First-principles data

[LAK] ordered Ba0.25Sr0.25Ca0.5Zr0.5Ti0.5O3 (No. 160) (remark: doubtful: it includes the strain energy of another functional's geometry): formation energy = -3.5 eV/atom
[vdW-DF2] rock-salt PuSe, tantalum replacing plutonium (Ta_Pu), 1 in every 16 substituted: average DOS within approximately ±0.4 eV of the Fermi level = 2.586 states/eV per atom, electron spin polarization in an energy window around EF = 87.22 %, net magnetic moment of the simulation cell (spin only) = 84.77 μB, largest on-site spin moment = 5.476 μB
[HSE06] Mg3Cd3Se2Te4 (P3m1), In substituting for Cd (site 1 of 3), 1 in 9 (remark: doubtful): net magnetic moment of the simulation cell (spin only) = 0.500 μB, largest on-site spin moment = 0.141 μB
[r2SCAN] FeCo4PtNi6 (No. 71): average distance from Co to its 12 nearest neighbors = 2.503 Å
[SOGGA] full-Heusler Co2MnGa, bismuth replacing cobalt (Bi_Co), 1 in every 16 substituted: average DOS within approximately ±0.4 eV of the Fermi level = 0.684 states/eV per atom, electron spin polarization in an energy window around EF = 29.32 %, net magnetic moment of the simulation cell (spin only) = 36.69 μB, largest on-site spin moment = 2.909 μB
[HSE06] Ta3Ti2V2C7 (R-3m), F substituting for C (next to 6 Ta), 14.3% F: average DOS within approximately ±0.4 eV of the Fermi level = 0.267 states/eV per atom
[LDA] YbNiC2 (No. 38), neutral ytterbium vacancy defect (Vac_Yb), 32-atom simulation cell, with respect to the elemental phases (remark: doubtful: it includes the strain energy of another functional's geometry): defect formation enthalpy ΔHf = 4.6 eV
[vdW-DF] Y6PdNi (No. 26), titanium replacing yttrium (Ti_Y) (site 2 of 4), 1 in every 24 substituted (remark: doubtful: it includes the strain energy of another functional's geometry): energy of substitution = 1.1 eV